Simulation summary

low-cristobalite SiO₂(101) (single-silanol coverage: 4.9 nm⁻²), gain peak (mostly the antisymmetric N-C stretch of CH3 bonded to N) in the infrared difference spectrum (after less before, reacting groups only, field normal to the surface, 20 cm-1 line width) of the step O-H* + Mo(NMe2)4 → O-Mo(NMe2)3* + HNMe2, supercell cross-section 1.6 nm² by r²SCAN+rVV10 (remark: such values missed their lab check in r2SCAN+rVV10; the product may have lower forms) => harmonic wavenumber 1167 cm-1